KAg2Cl3 (Immm, #71) by r2SCAN+rVV10 => volume 24.4 Å^3/atom
Cs2Rb (P63/mmc, #194) by r2SCAN meta-GGA => theoretical density 1.71 g/cm3, cohesive energy per atom 0.70 eV/atom